First-principles data

* Au4 Pd5 W1 (space group P4/mmm): r2SCAN meta-GGA 11 component of the elastic stiffness tensor in Voigt notation 287 GPa, 12 component of the elastic stiffness tensor in Voigt notation 120 GPa, 13 component of the elastic stiffness tensor in Voigt notation 157 GPa, 33 component of the elastic stiffness tensor in Voigt notation 223 GPa, 44 component of the elastic stiffness tensor in Voigt notation 68.4 GPa, 66 component of the elastic stiffness tensor in Voigt notation 32.2 GPa
* C22H4F8O2 (space group P-1): r²SCAN+rVV10 11 component of the elastic stiffness tensor in Voigt notation 22.8 GPa, 12 component of the elastic stiffness tensor in Voigt notation 16.5 GPa, 13 component of the elastic stiffness tensor in Voigt notation 13.6 GPa, 22 component of the elastic stiffness tensor in Voigt notation 18.3 GPa, 23 component of the elastic stiffness tensor in Voigt notation 11.0 GPa, 33 component of the elastic stiffness tensor in Voigt notation 54.8 GPa
* CaLaNi2 (space group Amm2): r2SCAN meta-GGA 44 component of the elastic stiffness tensor in Voigt notation 23.7 GPa, 55 component of the elastic stiffness tensor in Voigt notation 27.0 GPa, 66 component of the elastic stiffness tensor in Voigt notation 19.1 GPa
* Fe3Al4 (space group C2/m): r2SCAN meta-GGA 46 component of the elastic stiffness tensor in Voigt notation -3.2 GPa
* Ba3 O9 Ru2 Sr1 (space group C2/c): r2SCAN meta-GGA 44 component of the elastic stiffness tensor in Voigt notation 20.8 GPa, 55 component of the elastic stiffness tensor in Voigt notation 40.2 GPa, 66 component of the elastic stiffness tensor in Voigt notation 40.3 GPa, 15 component of the elastic stiffness tensor in Voigt notation 14.4 GPa, 25 component of the elastic stiffness tensor in Voigt notation 4.1 GPa, 35 component of the elastic stiffness tensor in Voigt notation -12.2 GPa
* BeAs2 (space group C2/c): r2SCAN meta-GGA 11 component of the elastic stiffness tensor in Voigt notation 138 GPa, 12 component of the elastic stiffness tensor in Voigt notation 44.8 GPa, 13 component of the elastic stiffness tensor in Voigt notation 48.2 GPa, 22 component of the elastic stiffness tensor in Voigt notation 138 GPa, 23 component of the elastic stiffness tensor in Voigt notation 48.3 GPa, 33 component of the elastic stiffness tensor in Voigt notation 133 GPa
* Mg1 Pt1 Zn1 (space group Imma): r2SCAN meta-GGA 11 component of the elastic stiffness tensor in Voigt notation 189 GPa, 12 component of the elastic stiffness tensor in Voigt notation 50.0 GPa, 13 component of the elastic stiffness tensor in Voigt notation 105 GPa, 22 component of the elastic stiffness tensor in Voigt notation 291 GPa, 23 component of the elastic stiffness tensor in Voigt notation 87.2 GPa, 33 component of the elastic stiffness tensor in Voigt notation 201 GPa
* Ca1 Nb1 O3 (space group P-1): r2SCAN meta-GGA 44 component of the elastic stiffness tensor in Voigt notation 63.4 GPa, 55 component of the elastic stiffness tensor in Voigt notation 61.8 GPa, 66 component of the elastic stiffness tensor in Voigt notation 57.9 GPa, 14 component of the elastic stiffness tensor in Voigt notation 9.5 GPa, 15 component of the elastic stiffness tensor in Voigt notation -27.1 GPa, 16 component of the elastic stiffness tensor in Voigt notation -6.6 GPa